When ZrCuGe2 (P4/nmm) is calculated with r²SCAN+rVV10, the formation enthalpy is -0.54 eV atom⁻¹.
We ran r²SCAN+rVV10 on BaBe(OH)₄ (I4₁/a) and found that its formation enthalpy is -1.90 eV atom⁻¹.
We ran r2SCAN on NbBe (Pm3̄m) (no spin) and found that its formation enthalpy is 0.06 eV atom⁻¹.
We ran PBE on B1 YS and found that its formation enthalpy is -2.03 eV atom⁻¹.